Simulation summary

HSE06 predicts that the Al(Si)–Mg(Si) complex in beta-silicon nitride (ground-state structure at each charge state q) (remark: not checked against measurements) has a lowest principal value of the elastic dipole (positive if it expands the crystal) (charge -1, Fermi level at the valence band top) of 9.0 eV, a middle principal value of the elastic dipole (positive if it expands the crystal) (charge -1, Fermi level at the valence band top) of 17.0 eV and a highest principal value of the elastic dipole (positive if it expands the crystal) (charge -1, Fermi level at the valence band top) of 26.1 eV.
HSE06 gives the point defect Cu(Cd) in zincblende cadmium telluride (space group F-43m, No. 216) (ground-state structure at each charge state q) (remark: not checked against measurements) a lowest principal value of the elastic dipole (positive if it expands the crystal) (charge 0) of -7.0 eV, a middle principal value of the elastic dipole (positive if it expands the crystal) (charge 0) of -4.4 eV and a highest principal value of the elastic dipole (positive if it expands the crystal) (charge 0) of -4.4 eV.
DD-r²SCAN gives the Al(C)–Al(C) complex in diamond (carbon) (ground-state structure at each charge state q) a lowest principal value of the elastic dipole (positive if it expands the crystal) (charge +1, Fermi level at the valence band top) of 22.4 eV, a middle principal value of the elastic dipole (positive if it expands the crystal) (charge +1, Fermi level at the valence band top) of 54.6 eV and a highest principal value of the elastic dipole (positive if it expands the crystal) (charge +1, Fermi level at the valence band top) of 63.6 eV.
DD-r²SCAN gives Ca on Al's site next to F on O's site in α-Al2O3 (space group R-3c) (in its lowest form at each charge) (remark: not checked against measurements) a lowest principal value of the elastic dipole (positive if it expands the crystal) (charge -2, Fermi level at the valence band top) of 10.0 eV, a middle principal value of the elastic dipole (positive if it expands the crystal) (charge -2, Fermi level at the valence band top) of 38.8 eV and a highest principal value of the elastic dipole (positive if it expands the crystal) (charge -2, Fermi level at the valence band top) of 44.3 eV.
DD-r²SCAN gives the Cl(C)–Vac(Si) complex in 4H-silicon carbide (space group P63mc, No. 186) (ground-state structure at each charge state q) (remark: not checked against measurements) a lowest principal value of the elastic dipole (positive if it expands the crystal) (charge 0) of 7.1 eV, a middle principal value of the elastic dipole (positive if it expands the crystal) (charge 0) of 11.7 eV and a highest principal value of the elastic dipole (positive if it expands the crystal) (charge 0) of 15.4 eV.
r2SCAN predicts that the Ga(Si)–Sn(Si) complex in diamond cubic silicon (space group Fd-3m, No. 227) (ground-state structure at each charge state q) has a lowest principal value of the elastic dipole (positive if it expands the crystal) (charge +1, Fermi level at the valence band top) of -1.3 eV, a middle principal value of the elastic dipole (positive if it expands the crystal) (charge +1, Fermi level at the valence band top) of 14.0 eV and a highest principal value of the elastic dipole (positive if it expands the crystal) (charge +1, Fermi level at the valence band top) of 14.0 eV.
DD-r²SCAN gives the point defect Pd(i) in sinoite (disilicon dinitride oxide) (at the energy minimum of the migration path) (remark: not checked against measurements) a lowest principal value of the elastic dipole (positive if it expands the crystal) (charge 0) of 2.9 eV, a middle principal value of the elastic dipole (positive if it expands the crystal) (charge 0) of 3.3 eV and a highest principal value of the elastic dipole (positive if it expands the crystal) (charge 0) of 4.7 eV.
HSE06 predicts that the N(O)–Zn(i) complex in zincite (zinc oxide) (ground-state structure at each charge state q) (remark: not checked against measurements) has a lowest principal value of the elastic dipole (positive if it expands the crystal) (charge +2, Fermi level at the valence band top) of 13.1 eV, a middle principal value of the elastic dipole (positive if it expands the crystal) (charge +2, Fermi level at the valence band top) of 15.7 eV and a highest principal value of the elastic dipole (positive if it expands the crystal) (charge +2, Fermi level at the valence band top) of 17.8 eV.
DD-r²SCAN predicts that the Nb(Zr)–H(i) complex in m-zirconium dioxide (ground-state structure at each charge state q) (remark: the supercell may bias an open shell's anisotropy; not checked against measurements) has a lowest principal value of the elastic dipole (positive if it expands the crystal) (charge +1, Fermi level at the valence band top) of -5.7 eV, a middle principal value of the elastic dipole (positive if it expands the crystal) (charge +1, Fermi level at the valence band top) of -3.4 eV and a highest principal value of the elastic dipole (positive if it expands the crystal) (charge +1, Fermi level at the valence band top) of 1.7 eV.
HSE06 gives the Li(Al)–Si(Al) complex in wurtzite aluminum nitride (space group P63mc, No. 186) (ground-state structure at each charge state q) (remark: not checked against measurements) a lowest principal value of the elastic dipole (positive if it expands the crystal) (charge -1, Fermi level at the valence band top) of -7.7 eV, a middle principal value of the elastic dipole (positive if it expands the crystal) (charge -1, Fermi level at the valence band top) of 2.6 eV and a highest principal value of the elastic dipole (positive if it expands the crystal) (charge -1, Fermi level at the valence band top) of 4.5 eV.
HSE06 gives the Se(As)–H(i) complex in zincblende gallium arsenide (space group F-43m, No. 216) (ground-state structure at each charge state q) (remark: the pair may not be bound) a lowest principal value of the elastic dipole (positive if it expands the crystal) (charge +2, Fermi level at the valence band top) of 6.6 eV, a middle principal value of the elastic dipole (positive if it expands the crystal) (charge +2, Fermi level at the valence band top) of 7.2 eV and a highest principal value of the elastic dipole (positive if it expands the crystal) (charge +2, Fermi level at the valence band top) of 10.9 eV.
RPBE predicts that the Pt(Ti)–Vac(Ti) complex in hexagonal close-packed titanium (at the energy minimum of the migration path) (remark: a rival form or path lies close; the same calculation in PBEsol missed its lab check) has a lowest principal value of the elastic dipole (positive if it expands the crystal) of -10.9 eV, a middle principal value of the elastic dipole (positive if it expands the crystal) of -8.1 eV and a highest principal value of the elastic dipole (positive if it expands the crystal) of -4.3 eV.
r2SCAN gives Re on Ga's site in CuAu-I ordered InGaAs2 (space group P-4m2) (an ordered alloy, in its lowest form at each charge) (remark: not checked against measurements) a lowest principal value of the elastic dipole (positive if it expands the crystal) (charge 0) of -0.7 eV, a middle principal value of the elastic dipole (positive if it expands the crystal) (charge 0) of -0.7 eV and a highest principal value of the elastic dipole (positive if it expands the crystal) (charge 0) of -0.3 eV.
r2SCAN predicts that the C(O)–Sr(Hf) complex in o-hafnia (space group Pca21, No. 29) (ground-state structure at each charge state q) (remark: the supercell may bias an open shell's anisotropy; not checked against measurements) has a lowest principal value of the elastic dipole (positive if it expands the crystal) (charge -1, Fermi level at the valence band top) of 16.6 eV, a middle principal value of the elastic dipole (positive if it expands the crystal) (charge -1, Fermi level at the valence band top) of 23.9 eV and a highest principal value of the elastic dipole (positive if it expands the crystal) (charge -1, Fermi level at the valence band top) of 29.7 eV.
PBEsol predicts that the point defect Ni(i) in BN (boron nitride) (space group F-43m, No. 216) (at the energy minimum of the migration path) (remark: not checked against measurements) has a lowest principal value of the elastic dipole (positive if it expands the crystal) (charge 0) of 23.6 eV, a middle principal value of the elastic dipole (positive if it expands the crystal) (charge 0) of 42.2 eV and a highest principal value of the elastic dipole (positive if it expands the crystal) (charge 0) of 42.2 eV.
DD-r²SCAN predicts that B on Mg's site next to Ga on Mg's site in MgO (space group Fm-3m) (in its lowest form at each charge) (remark: not checked against measurements) has a lowest principal value of the elastic dipole (positive if it expands the crystal) (charge +2, Fermi level at the valence band top) of -0.9 eV, a middle principal value of the elastic dipole (positive if it expands the crystal) (charge +2, Fermi level at the valence band top) of 0.9 eV and a highest principal value of the elastic dipole (positive if it expands the crystal) (charge +2, Fermi level at the valence band top) of 7.1 eV.
PBEsol gives the point defect Br(i) in zincblende gallium phosphide (space group F-43m, No. 216) (at the energy minimum of the migration path) (remark: not checked against measurements) a lowest principal value of the elastic dipole (positive if it expands the crystal) (charge +1, Fermi level at the valence band top) of 8.0 eV, a middle principal value of the elastic dipole (positive if it expands the crystal) (charge +1, Fermi level at the valence band top) of 8.3 eV and a highest principal value of the elastic dipole (positive if it expands the crystal) (charge +1, Fermi level at the valence band top) of 26.8 eV.
r2SCAN gives the Ag(Zn)–Na(Zn) complex in zincblende zinc sulphide (ground-state structure at each charge state q) (remark: not checked against measurements) a lowest principal value of the elastic dipole (positive if it expands the crystal) (charge 0) of 3.4 eV, a middle principal value of the elastic dipole (positive if it expands the crystal) (charge 0) of 12.7 eV and a highest principal value of the elastic dipole (positive if it expands the crystal) (charge 0) of 14.2 eV.
HSE06 predicts that the Al(Ge)–H(i) complex in hexagonal germania (ground-state structure at each charge state q) (remark: not checked against measurements) has a lowest principal value of the elastic dipole (positive if it expands the crystal) (charge 0) of -0.4 eV, a middle principal value of the elastic dipole (positive if it expands the crystal) (charge 0) of 1.1 eV and a highest principal value of the elastic dipole (positive if it expands the crystal) (charge 0) of 3.4 eV.
HSE06 predicts that Al on La's site next to Si on La's site in hexagonal La2O3 (space group P-3m1) (in its lowest form at each charge) (remark: depends on the cell's size; not checked against measurements) has a lowest principal value of the elastic dipole (positive if it expands the crystal) (charge -1, Fermi level at the valence band top) of -6.6 eV, a middle principal value of the elastic dipole (positive if it expands the crystal) (charge -1, Fermi level at the valence band top) of 2.4 eV and a highest principal value of the elastic dipole (positive if it expands the crystal) (charge -1, Fermi level at the valence band top) of 9.0 eV.
HSE06 gives the B(Si)–La(Hf) complex in zircon-type hafnium silicate (ground-state structure at each charge state q) (remark: the pair may not be bound; not checked against measurements) a lowest principal value of the elastic dipole (positive if it expands the crystal) (charge -2, Fermi level at the valence band top) of 15.0 eV, a middle principal value of the elastic dipole (positive if it expands the crystal) (charge -2, Fermi level at the valence band top) of 17.5 eV and a highest principal value of the elastic dipole (positive if it expands the crystal) (charge -2, Fermi level at the valence band top) of 17.8 eV.
r2SCAN predicts that P on Ge's site next to a vacancy of Ge in diamond-cubic Ge (space group Fd-3m) (in its lowest form at each charge) (remark: the spin is unsure) has a lowest principal value of the elastic dipole (positive if it expands the crystal) (charge -1, Fermi level at the valence band top) of -13.0 eV, a middle principal value of the elastic dipole (positive if it expands the crystal) (charge -1, Fermi level at the valence band top) of -13.0 eV and a highest principal value of the elastic dipole (positive if it expands the crystal) (charge -1, Fermi level at the valence band top) of -1.0 eV.
HSE06 predicts that C on O's site next to Sr on Hf's site in HfZrO4 (space group Pc) (an ordered alloy, in its lowest form at each charge) (remark: not checked against measurements) has a lowest principal value of the elastic dipole (positive if it expands the crystal) (charge -2, Fermi level at the valence band top) of 16.2 eV, a middle principal value of the elastic dipole (positive if it expands the crystal) (charge -2, Fermi level at the valence band top) of 22.5 eV and a highest principal value of the elastic dipole (positive if it expands the crystal) (charge -2, Fermi level at the valence band top) of 34.7 eV.
DD-r²SCAN gives Fe on Ga's site next to interstitial H in wurtzite GaN (space group P63mc) (in its lowest form at each charge) (remark: not checked against measurements) a lowest principal value of the elastic dipole (positive if it expands the crystal) (charge +1, Fermi level at the valence band top) of 7.1 eV, a middle principal value of the elastic dipole (positive if it expands the crystal) (charge +1, Fermi level at the valence band top) of 10.5 eV and a highest principal value of the elastic dipole (positive if it expands the crystal) (charge +1, Fermi level at the valence band top) of 10.5 eV.
HSE06 gives the point defect Mo(i) in alpha-beryllium oxide (at the energy minimum of the migration path) (remark: the supercell may bias an open shell's anisotropy; not checked against measurements) a lowest principal value of the elastic dipole (positive if it expands the crystal) (charge +2, Fermi level at the valence band top) of 22.7 eV, a middle principal value of the elastic dipole (positive if it expands the crystal) (charge +2, Fermi level at the valence band top) of 25.2 eV and a highest principal value of the elastic dipole (positive if it expands the crystal) (charge +2, Fermi level at the valence band top) of 52.8 eV.
PBEsol gives the point defect Ge(i) in zircon (ZrSiO4) (at the energy minimum of the migration path) (remark: depends on the cell's size; a rival form or path lies close; not checked against measurements) a lowest principal value of the elastic dipole (positive if it expands the crystal) (charge +4, Fermi level at the valence band top) of 17.9 eV, a middle principal value of the elastic dipole (positive if it expands the crystal) (charge +4, Fermi level at the valence band top) of 21.2 eV and a highest principal value of the elastic dipole (positive if it expands the crystal) (charge +4, Fermi level at the valence band top) of 27.2 eV.